Relaxed structures from a DFT study of these cases:
- a 2-atom Mg cluster on β-Si3N4(10-10) with 4.5 NH2 and 4.5 NH per nm²
- a single Mg adatom on β-Si3N4(10-10) with 4.5 NH2 and 4.5 NH per nm²
- a 3-atom Mg cluster on β-Si3N4(10-10) with 4.5 NH2 and 4.5 NH per nm²
- a 4-atom Mg cluster on β-Si3N4(10-10) with 4.5 NH2 and 4.5 NH per nm²
- a 5-atom Mg cluster on β-Si3N4(10-10) with 4.5 NH2 and 4.5 NH per nm²
- a 6-atom Mg cluster on β-Si3N4(10-10) with 4.5 NH2 and 4.5 NH per nm²

They can include metastable forms and reference structures, such as a clean host or a free molecule. Learned potentials proposed many of the starting structures, and made any amorphous part.

A slab (H30MgN54Si36), relaxed in r2SCAN+rVV10 with the first 48 atoms held:
121
Lattice="11.5584 0 0 -1.5723 11.451 0 0 0 27.6" pbc="T T F"
H 10.956 0.417 2
H 8.768 2.326 2
H 6.58 4.234 2
H 4.391 6.142 2
H 2.203 8.051 2
H 0.014 9.96 2
H 4.838 0.961 3.159
H 2.649 2.87 3.159
H 0.461 4.778 3.159
H 9.831 6.686 3.159
H 7.642 8.595 3.159
H 5.454 10.504 3.159
Si 10.872 0.317 3.477
Si 8.683 2.225 3.477
Si 6.495 4.134 3.477
Si 4.306 6.042 3.477
Si 2.118 7.951 3.477
Si -0.071 9.859 3.477
N 5.232 0.477 3.956
N 9.247 0.663 3.975
N 3.044 2.386 3.956
N 7.058 2.571 3.975
N 0.855 4.294 3.956
N 4.87 4.48 3.975
N 10.225 6.203 3.956
N 2.681 6.388 3.975
N 8.037 8.111 3.956
N 0.493 8.297 3.975
N 5.848 10.02 3.956
N 9.863 10.205 3.975
N 0.355 1.511 4.179
N 9.725 3.42 4.179
N 7.536 5.328 4.179
N 5.348 7.237 4.179
N 3.159 9.145 4.179
N 0.971 11.054 4.179
Si 1.998 1.186 4.629
Si -0.19 3.095 4.629
Si 9.18 5.004 4.629
Si 6.991 6.912 4.629
Si 4.803 8.82 4.629
Si 2.614 10.729 4.629
Si 6.138 1.516 4.997
Si 3.95 3.425 4.997
Si 1.761 5.333 4.997
Si -0.427 7.242 4.997
Si 8.943 9.15 4.997
Si 6.754 11.059 4.997
N 5.061 2.506 5.947
N 2.873 4.417 5.947
N 0.685 6.325 5.946
N 10.056 8.234 5.945
N 7.254 0.6 5.951
N 7.87 10.145 5.951
N 2.125 1.266 6.36
N -0.062 3.179 6.357
N 9.305 5.088 6.353
N 7.109 6.989 6.353
N 4.923 8.9 6.357
N 2.738 10.81 6.36
Si 3.244 0.348 7.313
Si 1.058 2.263 7.308
Si 10.424 4.172 7.306
Si 8.228 6.068 7.306
Si 6.041 7.974 7.309
Si 3.857 9.887 7.312
Si 7.369 0.728 7.68
Si 5.183 2.639 7.673
Si 2.997 4.549 7.675
Si 0.809 6.449 7.672
Si 10.174 8.351 7.668
Si 7.984 10.263 7.678
N 6.817 2.304 8.149
N 0.251 8.027 8.145
N 9.007 0.389 8.176
N 4.629 4.214 8.151
N 2.443 6.126 8.151
N 9.625 9.931 8.159
N 4.141 1.424 8.31
N 1.96 3.33 8.308
N -0.225 5.236 8.296
N 9.133 7.145 8.277
N 6.936 9.059 8.293
N 4.751 10.969 8.309
N 0.159 1.217 8.369
N 9.527 3.131 8.362
N 7.34 5.034 8.373
N 5.153 6.943 8.379
N 2.964 8.856 8.386
N 0.778 10.757 8.388
Si 10.085 1.566 8.838
Si 1.329 9.173 8.846
Si -0.852 11.099 8.833
Si 7.897 3.462 8.854
Si 5.713 5.368 8.861
Si 3.527 7.276 8.864
H 4.515 0.974 9.135
H 2.333 2.878 9.133
H 0.074 4.837 9.175
H 9.272 6.873 9.242
H 7.167 8.711 9.219
H 5.089 10.539 9.16
N 1.252 8.892 10.541
N 10.087 1.376 10.569
N 7.85 3.191 10.558
N 5.675 5.1 10.564
N 3.498 7.006 10.568
N -0.994 10.908 10.587
H 11.434 0.149 10.893
H 6.932 3.415 10.934
H 9.15 1.459 10.952
H 10.64 2.098 11.024
H 4.764 5.311 10.96
H 2.603 7.245 10.978
H 0.374 8.648 10.986
H 8.529 3.731 11.083
H 6.372 5.624 11.083
H 4.228 7.483 11.084
H -0.125 11.075 11.082
H 1.841 9.421 11.169
Mg 9.287 9.184 11.447

A slab (H30MgN54Si36), relaxed in r2SCAN+rVV10 with the first 48 atoms held:
121
Lattice="11.5584 0 0 -1.5723 11.451 0 0 0 27.6" pbc="T T F"
H 10.956 0.417 2
H 8.768 2.326 2
H 6.58 4.234 2
H 4.391 6.142 2
H 2.203 8.051 2
H 0.014 9.96 2
H 4.838 0.961 3.159
H 2.649 2.87 3.159
H 0.461 4.778 3.159
H 9.831 6.686 3.159
H 7.642 8.595 3.159
H 5.454 10.504 3.159
Si 10.872 0.317 3.477
Si 8.683 2.225 3.477
Si 6.495 4.134 3.477
Si 4.306 6.042 3.477
Si 2.118 7.951 3.477
Si -0.071 9.859 3.477
N 5.232 0.477 3.956
N 9.247 0.663 3.975
N 3.044 2.386 3.956
N 7.058 2.571 3.975
N 0.855 4.294 3.956
N 4.87 4.48 3.975
N 10.225 6.203 3.956
N 2.681 6.388 3.975
N 8.037 8.111 3.956
N 0.493 8.297 3.975
N 5.848 10.02 3.956
N 9.863 10.205 3.975
N 0.355 1.511 4.179
N 9.725 3.42 4.179
N 7.536 5.328 4.179
N 5.348 7.237 4.179
N 3.159 9.145 4.179
N 0.971 11.054 4.179
Si 1.998 1.186 4.629
Si -0.19 3.095 4.629
Si 9.18 5.004 4.629
Si 6.991 6.912 4.629
Si 4.803 8.82 4.629
Si 2.614 10.729 4.629
Si 6.138 1.516 4.997
Si 3.95 3.425 4.997
Si 1.761 5.333 4.997
Si -0.427 7.242 4.997
Si 8.943 9.15 4.997
Si 6.754 11.059 4.997
N 7.251 0.6 5.946
N 5.062 2.509 5.946
N 2.876 4.419 5.945
N 0.686 6.326 5.947
N 10.056 8.233 5.947
N 7.867 10.142 5.946
N 2.124 1.266 6.357
N -0.065 3.175 6.357
N 9.303 5.082 6.357
N 7.117 6.991 6.358
N 4.929 8.9 6.358
N 2.741 10.809 6.358
Si 3.24 0.344 7.309
Si 1.049 2.25 7.308
Si 10.419 4.157 7.308
Si 8.233 6.068 7.309
Si 6.046 7.978 7.309
Si 3.858 9.887 7.309
Si 7.37 0.725 7.673
Si 5.182 2.632 7.673
Si 2.993 4.54 7.671
Si 0.803 6.448 7.674
Si 10.173 8.358 7.675
Si 7.985 10.268 7.673
N 9.003 0.392 8.15
N 6.814 2.3 8.15
N 4.624 4.206 8.152
N 2.436 6.114 8.155
N 0.248 8.022 8.157
N 9.618 9.932 8.151
N 4.142 1.418 8.306
N 1.957 3.322 8.301
N -0.24 5.236 8.297
N 9.13 7.145 8.307
N 6.944 9.054 8.308
N 4.758 10.961 8.308
N 0.158 1.21 8.368
N 9.529 3.119 8.371
N 7.341 5.027 8.372
N 5.151 6.934 8.368
N 2.962 8.844 8.367
N 0.774 10.754 8.368
Si 5.712 5.36 8.844
Si 3.524 7.272 8.843
Si 1.332 9.181 8.843
Si -0.856 11.088 8.849
Si 10.088 1.544 8.852
Si 7.9 3.452 8.851
H 4.504 0.974 9.14
H 2.329 2.863 9.123
H 9.484 6.706 9.147
H 7.318 8.603 9.133
H 5.131 10.511 9.134
H 0.068 4.822 9.169
N 10.046 1.282 10.559
N 7.858 3.192 10.558
N 5.665 5.107 10.553
N 3.465 7.037 10.564
N 1.296 8.935 10.559
N -0.899 10.827 10.557
H 2.6 7.426 10.938
H 0.376 9.144 10.939
H 9.75 11.063 10.944
H 9.139 1.508 10.954
H 6.957 3.43 10.961
H 4.76 5.311 10.961
H 10.753 1.797 11.073
H 8.582 3.676 11.076
H 6.374 5.606 11.077
H 4.241 7.46 11.061
H 1.967 9.508 11.059
H -0.2 11.351 11.071
Mg 1.67 4.531 11.772

A slab (H30MgN54Si36), relaxed in r2SCAN+rVV10 with the first 48 atoms held:
121
Lattice="11.5584 0 0 -1.5723 11.451 0 0 0 27.6" pbc="T T F"
H 10.956 0.417 2
H 8.768 2.326 2
H 6.58 4.234 2
H 4.391 6.142 2
H 2.203 8.051 2
H 0.014 9.96 2
H 4.838 0.961 3.159
H 2.649 2.87 3.159
H 0.461 4.778 3.159
H 9.831 6.686 3.159
H 7.642 8.595 3.159
H 5.454 10.504 3.159
Si 10.872 0.317 3.477
Si 8.683 2.225 3.477
Si 6.495 4.134 3.477
Si 4.306 6.042 3.477
Si 2.118 7.951 3.477
Si -0.071 9.859 3.477
N 5.232 0.477 3.956
N 9.247 0.663 3.975
N 3.044 2.386 3.956
N 7.058 2.571 3.975
N 0.855 4.294 3.956
N 4.87 4.48 3.975
N 10.225 6.203 3.956
N 2.681 6.388 3.975
N 8.037 8.111 3.956
N 0.493 8.297 3.975
N 5.848 10.02 3.956
N 9.863 10.205 3.975
N 0.355 1.511 4.179
N 9.725 3.42 4.179
N 7.536 5.328 4.179
N 5.348 7.237 4.179
N 3.159 9.145 4.179
N 0.971 11.054 4.179
Si 1.998 1.186 4.629
Si -0.19 3.095 4.629
Si 9.18 5.004 4.629
Si 6.991 6.912 4.629
Si 4.803 8.82 4.629
Si 2.614 10.729 4.629
Si 6.138 1.516 4.997
Si 3.95 3.425 4.997
Si 1.761 5.333 4.997
Si -0.427 7.242 4.997
Si 8.943 9.15 4.997
Si 6.754 11.059 4.997
N 7.251 0.599 5.944
N 2.878 4.418 5.95
N 0.685 6.325 5.945
N 10.056 8.235 5.946
N 7.867 10.141 5.944
N 5.067 2.511 5.951
N 2.118 1.267 6.357
N -0.066 3.177 6.36
N 9.306 5.084 6.361
N 7.119 6.997 6.357
N 4.929 8.908 6.353
N 2.73 10.807 6.352
Si 3.24 0.345 7.307
Si 1.056 2.259 7.312
Si 10.429 4.17 7.313
Si 8.242 6.085 7.308
Si 6.05 7.994 7.305
Si 3.854 9.89 7.304
Si 7.372 0.721 7.667
Si 5.183 2.633 7.678
Si 2.997 4.549 7.678
Si 0.81 6.46 7.672
Si 10.182 8.37 7.673
Si 7.995 10.27 7.669
N 9.01 0.397 8.136
N 2.445 6.126 8.145
N 0.257 8.036 8.146
N 9.63 9.949 8.147
N 6.826 2.302 8.161
N 4.634 4.21 8.174
N 4.134 1.43 8.291
N 1.951 3.34 8.306
N -0.231 5.246 8.308
N 9.146 7.152 8.305
N 6.962 9.058 8.29
N 4.759 10.968 8.273
N 0.163 1.23 8.388
N 9.537 3.129 8.39
N 7.343 5.04 8.371
N 5.153 6.955 8.364
N 2.966 8.858 8.373
N 0.779 10.765 8.378
Si 10.085 1.542 8.839
Si 7.906 3.473 8.835
Si 5.711 5.389 8.837
Si 3.523 7.285 8.851
Si 1.338 9.19 8.856
Si -0.847 11.1 8.86
H 0.131 4.805 9.143
H 9.498 6.715 9.146
H 4.345 1.095 9.226
H 2.273 2.92 9.168
H 7.214 8.692 9.197
H 4.834 10.745 9.258
N 9.981 1.249 10.533
N 7.773 3.285 10.588
N 5.705 5.198 10.567
N 3.47 7.014 10.556
N 1.294 8.922 10.56
N -0.876 10.838 10.566
H 9.105 0.95 10.943
H 7.101 3.994 10.916
H 4.764 5.279 10.943
H 2.553 7.25 10.929
H 6.251 5.923 11.024
H 0.382 9.134 10.952
H 9.792 11.097 10.976
H 8.656 3.396 11.072
H 4.154 7.548 11.08
H 1.988 9.45 11.079
H -0.137 11.307 11.076
H 10.524 1.791 11.189
Mg 6.47 1.565 11.427

A slab (H30MgN54Si36), relaxed in r2SCAN+rVV10 with the first 48 atoms held:
121
Lattice="11.5584 0 0 -1.5723 11.451 0 0 0 27.6" pbc="T T F"
H 10.956 0.417 2
H 8.768 2.326 2
H 6.58 4.234 2
H 4.391 6.142 2
H 2.203 8.051 2
H 0.014 9.96 2
H 4.838 0.961 3.159
H 2.649 2.87 3.159
H 0.461 4.778 3.159
H 9.831 6.686 3.159
H 7.642 8.595 3.159
H 5.454 10.504 3.159
Si 10.872 0.317 3.477
Si 8.683 2.225 3.477
Si 6.495 4.134 3.477
Si 4.306 6.042 3.477
Si 2.118 7.951 3.477
Si -0.071 9.859 3.477
N 5.232 0.477 3.956
N 9.247 0.663 3.975
N 3.044 2.386 3.956
N 7.058 2.571 3.975
N 0.855 4.294 3.956
N 4.87 4.48 3.975
N 10.225 6.203 3.956
N 2.681 6.388 3.975
N 8.037 8.111 3.956
N 0.493 8.297 3.975
N 5.848 10.02 3.956
N 9.863 10.205 3.975
N 0.355 1.511 4.179
N 9.725 3.42 4.179
N 7.536 5.328 4.179
N 5.348 7.237 4.179
N 3.159 9.145 4.179
N 0.971 11.054 4.179
Si 1.998 1.186 4.629
Si -0.19 3.095 4.629
Si 9.18 5.004 4.629
Si 6.991 6.912 4.629
Si 4.803 8.82 4.629
Si 2.614 10.729 4.629
Si 6.138 1.516 4.997
Si 3.95 3.425 4.997
Si 1.761 5.333 4.997
Si -0.427 7.242 4.997
Si 8.943 9.15 4.997
Si 6.754 11.059 4.997
N 7.251 0.601 5.947
N 5.063 2.508 5.945
N 2.875 4.417 5.945
N 7.866 10.142 5.946
N 0.69 6.329 5.951
N 10.059 8.235 5.951
N 2.123 1.272 6.353
N -0.074 3.172 6.353
N 9.3 5.084 6.357
N 7.114 6.993 6.36
N 4.929 8.9 6.36
N 2.742 10.813 6.357
Si 3.244 0.357 7.306
Si 1.048 2.254 7.305
Si 10.42 4.16 7.308
Si 8.236 6.074 7.312
Si 6.051 7.984 7.313
Si 3.864 9.899 7.308
Si 7.375 0.734 7.675
Si 5.189 2.635 7.671
Si 2.994 4.536 7.668
Si 0.804 6.448 7.679
Si 10.177 8.364 7.68
Si 7.99 10.276 7.673
N 9.009 0.4 8.148
N 6.823 2.313 8.149
N 4.631 4.213 8.14
N 9.624 9.941 8.148
N 2.446 6.117 8.159
N 0.255 8.026 8.175
N 4.155 1.421 8.293
N 1.952 3.332 8.275
N -0.244 5.244 8.294
N 9.13 7.155 8.308
N 6.948 9.061 8.309
N 4.767 10.966 8.307
N 0.16 1.221 8.373
N 9.531 3.128 8.377
N 7.343 5.043 8.385
N 5.158 6.943 8.39
N 2.966 8.855 8.371
N 0.775 10.769 8.364
Si 5.708 5.358 8.843
Si 3.527 7.285 8.834
Si 1.334 9.203 8.837
Si 10.091 1.554 8.859
Si 7.906 3.463 8.862
Si -0.855 11.099 8.853
H 7.317 8.616 9.139
H 5.132 10.52 9.138
H 4.431 1.038 9.186
H -0.019 4.898 9.221
H 9.464 6.728 9.162
H 2.059 3.084 9.251
N 5.617 5.07 10.536
N 10.051 1.285 10.562
N 7.879 3.197 10.567
N 3.387 7.094 10.586
N 1.334 9.014 10.568
N -0.904 10.828 10.557
H 2.695 7.793 10.902
H 0.395 9.1 10.949
H 9.738 11.054 10.934
H 9.141 1.499 10.959
H 6.987 3.443 10.981
H 4.744 4.788 10.964
H 1.887 9.736 11.022
H 10.751 1.806 11.08
H 8.614 3.67 11.079
H 4.261 7.239 11.079
H -0.223 11.366 11.082
H 6.183 5.601 11.182
Mg 2.124 5.375 11.436

A slab (H30MgN54Si36), relaxed in PBEsol with the first 48 atoms held:
121
Lattice="11.5584 0 0 -1.5723 11.451 0 0 0 27.6" pbc="T T F"
H 10.956 0.417 2
H 8.768 2.326 2
H 6.58 4.234 2
H 4.391 6.142 2
H 2.203 8.051 2
H 0.014 9.96 2
H 4.838 0.961 3.159
H 2.649 2.87 3.159
H 0.461 4.778 3.159
H 9.831 6.686 3.159
H 7.642 8.595 3.159
H 5.454 10.504 3.159
Si 10.872 0.317 3.477
Si 8.683 2.225 3.477
Si 6.495 4.134 3.477
Si 4.306 6.042 3.477
Si 2.118 7.951 3.477
Si -0.071 9.859 3.477
N 5.232 0.477 3.956
N 9.247 0.663 3.975
N 3.044 2.386 3.956
N 7.058 2.571 3.975
N 0.855 4.294 3.956
N 4.87 4.48 3.975
N 10.225 6.203 3.956
N 2.681 6.388 3.975
N 8.037 8.111 3.956
N 0.493 8.297 3.975
N 5.848 10.02 3.956
N 9.863 10.205 3.975
N 0.355 1.511 4.179
N 9.725 3.42 4.179
N 7.536 5.328 4.179
N 5.348 7.237 4.179
N 3.159 9.145 4.179
N 0.971 11.054 4.179
Si 1.998 1.186 4.629
Si -0.19 3.095 4.629
Si 9.18 5.004 4.629
Si 6.991 6.912 4.629
Si 4.803 8.82 4.629
Si 2.614 10.729 4.629
Si 6.138 1.516 4.997
Si 3.95 3.425 4.997
Si 1.761 5.333 4.997
Si -0.427 7.242 4.997
Si 8.943 9.15 4.997
Si 6.754 11.059 4.997
N 7.253 0.601 5.951
N 5.068 2.514 5.957
N 2.881 4.421 5.956
N 0.688 6.328 5.951
N 10.059 8.238 5.952
N 7.87 10.146 5.95
N 2.124 1.27 6.364
N -0.063 3.178 6.367
N 9.311 5.084 6.367
N 7.124 6.998 6.363
N 4.935 8.909 6.359
N 2.737 10.81 6.358
Si 3.248 0.351 7.32
Si 1.061 2.263 7.325
Si 10.434 4.173 7.328
Si 8.249 6.089 7.32
Si 6.058 7.999 7.317
Si 3.861 9.894 7.316
Si 7.376 0.725 7.679
Si 5.186 2.637 7.689
Si 3 4.552 7.689
Si 0.813 6.463 7.683
Si 10.185 8.372 7.685
Si 7.999 10.273 7.681
N 9.014 0.401 8.153
N 6.829 2.306 8.172
N 4.638 4.215 8.191
N 2.449 6.13 8.16
N 0.262 8.04 8.162
N 9.635 9.952 8.163
N 4.134 1.436 8.322
N 1.953 3.343 8.337
N -0.224 5.245 8.339
N 9.156 7.147 8.335
N 6.972 9.055 8.318
N 4.763 10.97 8.296
N 0.171 1.234 8.411
N 9.545 3.134 8.42
N 7.35 5.044 8.389
N 5.161 6.961 8.384
N 2.975 8.863 8.395
N 0.789 10.77 8.398
Si 10.091 1.544 8.871
Si 7.91 3.474 8.865
Si 5.718 5.393 8.862
Si 3.529 7.287 8.877
Si 1.345 9.192 8.883
Si -0.84 11.102 8.887
H 2.371 2.853 9.132
H 0.234 4.734 9.1
H 9.607 6.638 9.101
H 4.429 1.04 9.223
H 7.33 8.608 9.164
H 4.914 10.685 9.268
N 9.987 1.232 10.568
N 7.744 3.279 10.614
N 5.708 5.206 10.6
N 3.465 7.015 10.589
N 1.294 8.924 10.594
N -0.873 10.834 10.599
H 7.024 3.978 10.922
H 2.532 7.284 10.94
H 9.087 0.942 10.965
H 4.75 5.328 10.961
H 6.268 5.942 11.046
H 0.366 9.17 10.966
H 9.779 11.127 10.986
H 8.619 3.417 11.125
H 4.15 7.571 11.108
H 1.991 9.475 11.106
H -0.134 11.333 11.101
H 10.504 1.81 11.229
Mg 6.491 1.492 11.401

A slab (H30MgN54Si36), relaxed in rev-vdW-DF2 with the first 48 atoms held:
121
Lattice="11.5584 0 0 -1.5723 11.451 0 0 0 27.6" pbc="T T F"
H 10.956 0.417 2
H 8.768 2.326 2
H 6.58 4.234 2
H 4.391 6.142 2
H 2.203 8.051 2
H 0.014 9.96 2
H 4.838 0.961 3.159
H 2.649 2.87 3.159
H 0.461 4.778 3.159
H 9.831 6.686 3.159
H 7.642 8.595 3.159
H 5.454 10.504 3.159
Si 10.872 0.317 3.477
Si 8.683 2.225 3.477
Si 6.495 4.134 3.477
Si 4.306 6.042 3.477
Si 2.118 7.951 3.477
Si -0.071 9.859 3.477
N 5.232 0.477 3.956
N 9.247 0.663 3.975
N 3.044 2.386 3.956
N 7.058 2.571 3.975
N 0.855 4.294 3.956
N 4.87 4.48 3.975
N 10.225 6.203 3.956
N 2.681 6.388 3.975
N 8.037 8.111 3.956
N 0.493 8.297 3.975
N 5.848 10.02 3.956
N 9.863 10.205 3.975
N 0.355 1.511 4.179
N 9.725 3.42 4.179
N 7.536 5.328 4.179
N 5.348 7.237 4.179
N 3.159 9.145 4.179
N 0.971 11.054 4.179
Si 1.998 1.186 4.629
Si -0.19 3.095 4.629
Si 9.18 5.004 4.629
Si 6.991 6.912 4.629
Si 4.803 8.82 4.629
Si 2.614 10.729 4.629
Si 6.138 1.516 4.997
Si 3.95 3.425 4.997
Si 1.761 5.333 4.997
Si -0.427 7.242 4.997
Si 8.943 9.15 4.997
Si 6.754 11.059 4.997
N 7.255 0.602 5.954
N 5.068 2.513 5.961
N 2.88 4.419 5.96
N 0.686 6.326 5.956
N 10.059 8.238 5.956
N 7.87 10.143 5.954
N 2.118 1.27 6.367
N -0.07 3.176 6.371
N 9.306 5.084 6.371
N 7.12 6.998 6.368
N 4.931 8.911 6.363
N 2.731 10.81 6.362
Si 3.25 0.358 7.328
Si 1.065 2.271 7.333
Si 10.438 4.183 7.336
Si 8.252 6.096 7.33
Si 6.06 8.006 7.326
Si 3.864 9.903 7.325
Si 7.387 0.738 7.682
Si 5.2 2.651 7.695
Si 3.013 4.566 7.696
Si 0.825 6.477 7.689
Si 10.197 8.387 7.691
Si 8.011 10.287 7.685
N 9.031 0.42 8.149
N 6.846 2.324 8.174
N 4.654 4.233 8.197
N 2.464 6.148 8.166
N 0.278 8.059 8.164
N 9.652 9.973 8.166
N 4.146 1.447 8.317
N 1.962 3.358 8.332
N -0.219 5.264 8.335
N 9.158 7.169 8.33
N 6.975 9.074 8.313
N 4.77 10.985 8.298
N 0.183 1.254 8.441
N 7.366 5.065 8.429
N 5.176 6.982 8.421
N 2.989 8.886 8.433
N 0.802 10.792 8.434
N 9.56 3.155 8.452
Si 10.098 1.56 8.889
Si 7.92 3.487 8.892
Si 5.729 5.408 8.888
Si 3.538 7.303 8.9
Si 1.353 9.208 8.905
Si -0.832 11.119 8.91
H 2.26 2.95 9.217
H 0.125 4.83 9.192
H 9.495 6.738 9.191
H 7.191 8.73 9.247
H 4.33 1.127 9.271
H 4.809 10.785 9.299
N 9.97 1.233 10.585
N 7.753 3.265 10.645
N 5.7 5.202 10.628
N 3.46 7.01 10.612
N 1.286 8.917 10.617
N -0.881 10.834 10.625
H 9.075 0.924 10.967
H 7.039 3.954 10.966
H 4.747 5.31 10.993
H 2.527 7.246 10.971
H 0.359 9.135 10.996
H 9.772 11.103 11.02
H 6.262 5.923 11.095
H -0.147 11.32 11.145
H 8.627 3.406 11.158
H 4.137 7.555 11.152
H 1.977 9.453 11.151
H 10.475 1.801 11.263
Mg 6.459 1.446 11.507

A slab (H30Mg2N54Si36), relaxed in r2SCAN+rVV10 with the first 48 atoms held:
122
Lattice="11.5584 0 0 -1.5723 11.451 0 0 0 27.6" pbc="T T F"
H 10.956 0.417 2
H 8.768 2.326 2
H 6.58 4.234 2
H 4.391 6.142 2
H 2.203 8.051 2
H 0.014 9.96 2
H 4.838 0.961 3.159
H 2.649 2.87 3.159
H 0.461 4.778 3.159
H 9.831 6.686 3.159
H 7.642 8.595 3.159
H 5.454 10.504 3.159
Si 10.872 0.317 3.477
Si 8.683 2.225 3.477
Si 6.495 4.134 3.477
Si 4.306 6.042 3.477
Si 2.118 7.951 3.477
Si -0.071 9.859 3.477
N 5.232 0.477 3.956
N 9.247 0.663 3.975
N 3.044 2.386 3.956
N 7.058 2.571 3.975
N 0.855 4.294 3.956
N 4.87 4.48 3.975
N 10.225 6.203 3.956
N 2.681 6.388 3.975
N 8.037 8.111 3.956
N 0.493 8.297 3.975
N 5.848 10.02 3.956
N 9.863 10.205 3.975
N 0.355 1.511 4.179
N 9.725 3.42 4.179
N 7.536 5.328 4.179
N 5.348 7.237 4.179
N 3.159 9.145 4.179
N 0.971 11.054 4.179
Si 1.998 1.186 4.629
Si -0.19 3.095 4.629
Si 9.18 5.004 4.629
Si 6.991 6.912 4.629
Si 4.803 8.82 4.629
Si 2.614 10.729 4.629
Si 6.138 1.516 4.997
Si 3.95 3.425 4.997
Si 1.761 5.333 4.997
Si -0.427 7.242 4.997
Si 8.943 9.15 4.997
Si 6.754 11.059 4.997
N 5.068 2.51 5.948
N 2.873 4.417 5.944
N 0.685 6.325 5.945
N 10.056 8.234 5.945
N 7.871 10.146 5.946
N 7.258 0.605 5.952
N 2.124 1.27 6.359
N -0.063 3.179 6.358
N 9.306 5.09 6.355
N 7.112 6.996 6.351
N 4.92 8.9 6.353
N 2.735 10.811 6.356
Si 3.249 0.356 7.31
Si 1.065 2.27 7.309
Si 10.435 4.183 7.305
Si 8.239 6.086 7.303
Si 6.043 7.981 7.304
Si 3.858 9.891 7.307
Si 7.372 0.73 7.679
Si 5.189 2.646 7.677
Si 3.002 4.558 7.669
Si 0.818 6.466 7.672
Si 10.185 8.361 7.671
Si 7.992 10.265 7.668
N 4.637 4.225 8.133
N 2.453 6.136 8.141
N 0.264 8.045 8.142
N 9.627 9.94 8.148
N 9.014 0.394 8.173
N 6.827 2.307 8.174
N 4.146 1.435 8.302
N 1.964 3.342 8.3
N -0.22 5.252 8.29
N 9.145 7.155 8.281
N 6.944 9.066 8.274
N 4.753 10.976 8.289
N 0.17 1.223 8.378
N 9.536 3.14 8.368
N 7.344 5.051 8.365
N 5.161 6.954 8.381
N 2.973 8.864 8.383
N 0.785 10.777 8.387
Si 10.101 1.575 8.823
Si 7.903 3.487 8.84
Si -0.851 11.092 8.835
Si 5.714 5.376 8.854
Si 3.532 7.286 8.859
Si 1.343 9.194 8.855
H 4.454 1.026 9.174
H 2.282 2.932 9.167
H 0.009 4.903 9.21
H 9.272 6.878 9.246
H 7.057 8.801 9.244
H 4.952 10.645 9.227
N 5.652 5.074 10.549
N -0.946 10.831 10.53
N 9.989 1.4 10.585
N 7.906 3.293 10.568
N 3.492 7.011 10.561
N 1.306 8.909 10.557
H 9.379 2.152 10.931
H 6.961 3.319 10.941
H 4.742 5.305 10.937
H 10.895 1.434 11.037
H 8.4 4.058 11.026
H 2.589 7.244 10.963
H 0.398 9.073 10.974
H 9.77 10.493 10.974
H 6.359 5.561 11.094
H 4.212 7.501 11.081
H 2.007 9.408 11.092
H -0.328 11.288 11.182
Mg 7.087 11.195 11.334
Mg 8.127 7.992 12.014

A slab (H30Mg2N54Si36), relaxed in r2SCAN+rVV10 with the first 48 atoms held:
122
Lattice="11.5584 0 0 -1.5723 11.451 0 0 0 27.6" pbc="T T F"
H 10.956 0.417 2
H 8.768 2.326 2
H 6.58 4.234 2
H 4.391 6.142 2
H 2.203 8.051 2
H 0.014 9.96 2
H 4.838 0.961 3.159
H 2.649 2.87 3.159
H 0.461 4.778 3.159
H 9.831 6.686 3.159
H 7.642 8.595 3.159
H 5.454 10.504 3.159
Si 10.872 0.317 3.477
Si 8.683 2.225 3.477
Si 6.495 4.134 3.477
Si 4.306 6.042 3.477
Si 2.118 7.951 3.477
Si -0.071 9.859 3.477
N 5.232 0.477 3.956
N 9.247 0.663 3.975
N 3.044 2.386 3.956
N 7.058 2.571 3.975
N 0.855 4.294 3.956
N 4.87 4.48 3.975
N 10.225 6.203 3.956
N 2.681 6.388 3.975
N 8.037 8.111 3.956
N 0.493 8.297 3.975
N 5.848 10.02 3.956
N 9.863 10.205 3.975
N 0.355 1.511 4.179
N 9.725 3.42 4.179
N 7.536 5.328 4.179
N 5.348 7.237 4.179
N 3.159 9.145 4.179
N 0.971 11.054 4.179
Si 1.998 1.186 4.629
Si -0.19 3.095 4.629
Si 9.18 5.004 4.629
Si 6.991 6.912 4.629
Si 4.803 8.82 4.629
Si 2.614 10.729 4.629
Si 6.138 1.516 4.997
Si 3.95 3.425 4.997
Si 1.761 5.333 4.997
Si -0.427 7.242 4.997
Si 8.943 9.15 4.997
Si 6.754 11.059 4.997
N 7.251 0.599 5.944
N 5.064 2.508 5.944
N 0.69 6.327 5.949
N 10.055 8.233 5.945
N 7.867 10.144 5.945
N 2.879 4.421 5.95
N 2.115 1.266 6.352
N -0.069 3.178 6.356
N 9.305 5.088 6.359
N 7.118 6.994 6.36
N 4.932 8.907 6.357
N 2.741 10.818 6.353
Si 3.239 0.35 7.304
Si 1.053 2.256 7.307
Si 10.428 4.17 7.311
Si 8.243 6.082 7.311
Si 6.057 7.997 7.307
Si 3.864 9.905 7.305
Si 7.382 0.73 7.668
Si 5.186 2.632 7.666
Si 2.996 4.544 7.677
Si 0.811 6.46 7.677
Si 10.183 8.372 7.671
Si 7.997 10.282 7.672
N 9.017 0.411 8.144
N 6.824 2.308 8.131
N 0.26 8.039 8.141
N 9.63 9.948 8.142
N 4.64 4.214 8.156
N 2.449 6.123 8.169
N 4.144 1.429 8.271
N 1.948 3.34 8.289
N -0.234 5.252 8.303
N 9.141 7.159 8.304
N 6.961 9.064 8.301
N 4.776 10.97 8.287
N 0.165 1.226 8.377
N 9.535 3.141 8.385
N 7.35 5.039 8.385
N 5.157 6.952 8.369
N 2.967 8.866 8.363
N 0.779 10.769 8.373
Si 7.899 3.454 8.834
Si 5.72 5.385 8.83
Si 3.525 7.3 8.835
Si 1.337 9.196 8.85
Si 10.098 1.561 8.86
Si -0.849 11.101 8.855
H 2.147 3.017 9.231
H 0.072 4.843 9.175
H 9.488 6.727 9.151
H 7.301 8.636 9.152
H 5.005 10.62 9.206
H 4.189 1.228 9.263
N 7.794 3.159 10.526
N 10.07 1.298 10.565
N 5.594 5.2 10.584
N 3.516 7.106 10.565
N 1.282 8.921 10.554
N -0.893 10.829 10.558
H 6.924 2.853 10.94
H 4.949 5.926 10.923
H 2.574 7.186 10.938
H 0.366 9.152 10.928
H 9.184 1.55 10.984
H 4.058 7.834 11.024
H 9.753 11.039 10.952
H 10.814 1.76 11.075
H 6.486 5.277 11.057
H 1.966 9.452 11.081
H -0.198 11.352 11.079
H 8.346 3.681 11.191
Mg 4.286 3.504 11.442
Mg 6.148 3.273 14.22
